{"formula": "orthorhombic SrMgSnSe4", "sg": "#43", "xc": "revPBE", "calculated bandgap energy [eV]": 1.87, "measured": "SrMgSnSe4 (orthorhombic): band gap 1.8 eV"}